First-principles data

orthorhombic K2MnSe2 in Ibam by r2SCAN+rVV10 => Young's modulus 28 GPa
monoclinic BaH2BO3(OH) in P21 by r2SCAN+rVV10 => Young's modulus 97 GPa
tetragonal NbSiSb in P4/nmm by r2SCAN meta-GGA => Young's modulus 256 GPa
Y3Cu5Be2Si5 in Imm2 by DFT (PBE) => Young's modulus 181 GPa
triclinic MnGaSb2O6 in P-1 by r2SCAN+rVV10 => Young's modulus 67 GPa
tetragonal ThFe2Ge2 in I4/mmm, no spin by r2SCAN meta-GGA => Young's modulus 206 GPa
orthorhombic VCoP in Pnma by r2SCAN meta-GGA => Young's modulus 353 GPa
AlB2-type LuB2 in P6/mmm by r2SCAN meta-GGA => Young's modulus 415 GPa
monoclinic K2Ti6O12S in C2/m by r2SCAN+rVV10 => Young's modulus 85 GPa
rhombohedral K3Au3Bi2 in R-3m by r2SCAN+rVV10 => Young's modulus 31 GPa